Computed values

rVV10 gives Cl on the Se site (next to 1 Mo and 2 V) in MoVSe4 [#51] (1 in 16) (remark: doubtful: the cells may be in different spin or electronic states, so their differences needn't come from the stated change) a density of states within about 0.4 eV of the Fermi level of 0.518 states/eV per atom and a spin polarisation near the Fermi level of -3.42 %.
r2SCAN gives Mg2PtPd3 [#65] a density of states within about 0.4 eV of the Fermi level of 0.456 states/eV per atom.
HSE06 gives Co substituting for Cu in L10 AuCu [P4/mmm] (1 in 16) a density of states within about 0.4 eV of the Fermi level of 0.247 states/eV per atom, a net spin moment of the cell of 2.297 μB and a largest spin moment on one atom of 2.534 μB.
r2SCAN gives neutral antisite Fe on the Ni sublattice (next to 4 B, 5 Fe and 6 Ni) in Fe5Ni3B4 [#38] (36-atom cell) a density of states within about 0.4 eV of the Fermi level of 0.530 states/eV per atom, a spin polarisation near the Fermi level of -51.05 %, a net spin moment of the cell of 40.16 μB and a largest spin moment on one atom of 2.646 μB.
vdW-DF-C09 predicts that VWN2 [P3m1] has a density of states within about 0.4 eV of the Fermi level of 0.424 states/eV per atom.
optB88-vdW predicts that Ti on the Hf site (site 1 of 3) in Hf5C4N [#12] (1 in 15) has a density of states within about 0.4 eV of the Fermi level of 0.169 states/eV per atom.
HSE06 predicts that In substituting for Au (12-fold site) in Sr2Pd5Au5 [Pmmm] (1 in 10) has a density of states within about 0.4 eV of the Fermi level of 0.240 states/eV per atom.
optB86b-vdW gives Se on the Te site (site 1 of 4) in NbWMo2Te8 [#187] (1 in 32) (remark: doubtful: the cells may differ in a second way, such as a distortion that only some of them made, so their differences needn't come from the stated change) a density of states within about 0.4 eV of the Fermi level of 0.339 states/eV per atom.